Computed values

Ge3Se4 (space group #19) by r2SCAN+rVV10 → K_0 28 GPa
neodymium antimonide (space group #225) by r2SCAN+rVV10 → K_0 62 GPa
Y2MnS4 (space group Cmc21) by DFT-r2SCAN → K_0 76 GPa
LiSrRhF6 (space group #149) by DFT-r2SCAN → K_0 62 GPa
Nb2Se2S (space group P21/m) by DFT-r2SCAN → K_0 76 GPa
scheelite-type potassium periodate by DFT-r2SCAN → K_0 26 GPa
Ba2GeTe2Se2 (space group #11) by r2SCAN+rVV10 → K_0 30 GPa
Ba2CuScO4 (space group #123) by DFT-r2SCAN → K_0 97 GPa